Simulation summary

When RbLiH2Br2Cl2 (space group C2, no. 5) is calculated with HSE, the minimum first-shell distance around Li is 2.484 Å and the distance from lithium to the furthest atom in its first coordination sphere is 2.519 Å.
We ran r²SCAN on Li4CrFe3O8 (space group P2/m) and found that its minimum first-shell distance around Li is 2.118 Å and its distance from lithium to the furthest atom in its first coordination sphere is 2.154 Å.